Calculated properties

| compound | symmetry | system | method | remark | enthalpy relative to the I4/mmm phase [meV per atom] |
|---|---|---|---|---|---|
| HgI | F-43m | P = 0.5 GPa | LDA | doubtful: it includes the strain energy of another functional's geometry | 391.9 |
| InS | Fm-3m | P = 1.5 GPa | RPA@r2SCAN | - | 134.2 |
| KrF2 | P42/mnm | P = 4 GPa | r2SCAN+D3(BJ) | - | 50.55 |
| BaPd2As2 | P4/mmm | at 3 GPa | PET-OMat-S (machine-learned potential) | - | 12.51 |